amorphous InGaZnO4 generated with a cooling rate of 270 K/ps, In atom (bonded to 5 O at 2.04 to 2.25 Å), sample 1, generated by quenching, no defect introduced by r2SCAN with semicore states (remark: such values missed their lab check, which had only other elements; a learned potential made the glass) → ¹¹⁵In NQCC (C_Q) -247 MHz